Ga$_3$Li (Pm$\bar{3}$m) by DFT-PBE -> near-Fermi-level density of states (DOS, window half-width ≈ 0.2 eV) 0.379 states/eV per atom, average electron speed at the Fermi level 11.67 10⁵ m/s
AlAs$_3$Ga$_2$InSb (Pmm2) by TPSS -> near-Fermi-level density of states (DOS, window half-width ≈ 0.4 eV) 0.025 states/eV per atom
ZnIn2Se4 (Aem2) by DFT-PBEsol -> density ρ 5.471 g/cm3, average nearest-neighbor distance 2.519 Å, a-axis lattice constant 8.034 Å, lattice constant b 8.043 Å, c-axis lattice parameter 11.48 Å, mean separation ⟨d⟩ between zinc and its 4 closest neighbors 2.464 Å [expt.: ZnIn2Se4 (tetragonal, I-4): density 5.443 g/cm³ (calculated from measured lattice constants)]
GeHfO$_8$TiZr (P2) by RPBE (remark: doubtful: it includes the strain energy of another functional's geometry) -> enthalpy of formation -2.7 eV/atom
Al2GaB3N3P3 (P-62m), Pb substituting for Al, 1 in 6 by vdW-DF-cx (remark: doubtful: it includes the strain energy of another functional's geometry) -> energy of substitution 4.4 eV
PdSSe(1 0 0) surface (Pca2$_1$), t$_{film}$ = 11.7 Å by WC (remark: doubtful: it includes the strain energy of another functional's geometry) -> E$_{surf}$ 0.5 J/m²
GeO$_4$Si (C2) by DFT-r2SCAN -> enthalpy of formation -2.4 eV/atom
YScCl2 (P2/m), sheet, 2 layers by DFT (LDA) -> near-Fermi-level density of states (DOS, window half-width ≈ 0.2 eV) 1.081 states/eV per atom
Br$_6$CrV, sheet by DFT-r2SCAN (remark: doubtful: it includes the strain energy of another functional's geometry) -> enthalpy of formation -1.2 eV/atom
Al$_2$InO$_6$Y (R32) by DFT-PBE -> average electron effective mass 0.35 mₑ
Bi$_4$CdO$_{12}$Zn (Pm) by SCAN (remark: doubtful: the gap is so narrow that the bands may be inverted) -> orientationally averaged effective hole mass (harmonic average) 8.410 mₑ
AlInO3 (R3c) by PBEsol+D3(BJ) -> average electron effective mass 0.29 mₑ
Hf2IrPtSi2 (Pmc21) by revTPSS -> near-Fermi-level density of states (DOS, window half-width ≈ 0.4 eV) 0.465 states/eV per atom
Ge$_3$H, sheet, fluorine replacing the outermost hydrogen by MS2 -> calculated E$_g$ 0.6 eV
As$_2$B$_3$Sb(1 0 0) surface (Imm2), t$_{film}$ = 3.5 Å by revPBE -> CBM depth below vacuum 4.1 eV
TaAs (P63/mmc) by DFT-PBEsol -> volume 17 Å³/atom
AlInO$_4$Zn(11$\bar{2}$0) surface (R3m), t$_{film}$ = 6.6 Å by DFT-PBE -> calculated minimum direct band gap 1.804 eV
rock-salt BrLi(0 0 1) surface, t$_{film}$ = 13.8 Å by DFT-PBEsol -> CBM depth below vacuum 1.7 eV
hexagonal Lu$_2$O$_3$(0001) surface, t$_{film}$ = 11.4 Å by DFT-PBE (remark: doubtful: it includes the strain energy of another functional's geometry) -> E$_{surf}$ 0.6 J/m²
AlC$_2$Ti$_3$ (P6$_3$/mmc), zirconium substitutional on titanium (ZrTi) (3-fold site), 1/24 substitution by DFT-PBEsol -> energy of substitution 0.4 eV
AgPb (Pm-3m), (110) surface, 7.8 Å film by DFT-r2SCAN -> near-Fermi-level density of states (DOS, window half-width ≈ 0.2 eV) 0.483 states/eV per atom
Co (Fm-3m), (110) surface, 9.8 Å film by DFT-PBEsol -> calculated E$_g$ 0.0 eV [expt.: bulk Co (A1, Fm-3m): band gap 0 eV (metallic, no gap)]
Zn₄SSeTe₂(010) surface (Cm), 6.3 Å slab by DFT-PBE -> average nearest-neighbor distance 2.428 Å, separation of the film's two opposite outermost atomic planes 4.708 Å, closest atom–atom distance 2.286 Å
MnP-type PtSi by DFT-r2SCAN -> a-axis lattice constant 5.617 Å, lattice constant b 3.613 Å, c-axis lattice parameter 5.943 Å [expt.: a = 5.93 Å (oP8, on the paper's own axes)]
HfN$_2$Ti(1 1 0) surface (P4/mmm), t$_{film}$ = 8.8 Å by BLYP -> near-Fermi-level density of states (DOS, window half-width ≈ 0.2 eV) 0.532 states/eV per atom
BiSbSeTe$_2$ (R3m), sheet, N = 2 layers by PBEsol+D3 (remark: doubtful) -> IP 5.0 eV
WMoTeS3, sheet by DFT-PBE (remark: doubtful) -> CBM depth below vacuum 3.6 eV
ZnO (F-43m), (110) surface, 9.7 Å film by SevenNet-l3i5 (machine-learned potential) -> E$_{surf}$ 0.9 J/m²
hcp Ru by rev-vdW-DF2 -> near-Fermi-level density of states (DOS, window half-width ≈ 0.4 eV) 0.782 states/eV per atom
Cu4Al3 (R-3m), (11-20) surface, 6.7 Å film by EAM (force field) -> E$_{surf}$ 1.2 J/m²
Mg$_3$O$_8$Zn$_5$ (Imm2), bismuth substitutional on magnesium (BiMg) (site 2 of 3), 1/6 substitution by DFT-PBE -> a-axis lattice constant 6.672 Å, lattice constant b 7.945 Å, c-axis lattice parameter 8.079 Å, average distance from the dopant site to its 4 nearest neighbors 2.264 Å, ΔV/V (per-atom volumes) 4.019 %
MgO$_4$SnZn (Imma) by DFT-PBE -> calculated E$_g$ 0.8 eV